Calculations on an O atom (of a hydroxyl; neighbours In at 2.19 Å (which has 5 O), In at 2.31 Å (6 O), In at 2.47 Å (5 O); H at 0.974 Å; 0.97 Å from the defect) at interstitial H (charge +1; as a hydroxyl; nearest metals In at 2.6 Å, In at 2.7 Å, In at 3.1 Å, In at 3.3 Å and In at 3.4 Å) in amorphous In2O3 with HSE06 on r2SCAN geometries (remark: such values missed their lab check; a learned potential made the glass; includes a lasting rearrangement of the glass) yield an electric quadrupole coupling constant C_Q of the O-17 nucleus of -5.99 MHz and a quadrupolar asymmetry of 0.64.
With PBEsol, we obtain for the band of the C-H stretch of CH3 bonded to C (mixed with the C-H stretch of CH2 bonded to C and two Rh; the higher in wavenumber of 2 such; one mode per cell) at the reacting site before the step Et* + H* → C2H6 (earlier: C2H6 dissociates at a bond to H) on clean (111) surface of rhodium (in-plane cell area of 1.0 nm²) (remark: not checked against measurements) an infrared band strength per cell for out-of-plane polarisation of 2.4 km/mol.